First-principles data

Formula & Symmetry & Functional & Formation energy [eV per atom] \\
\hline
Fe5AlSi4 & P212121 & DFT (r2SCAN) & -0.26 \\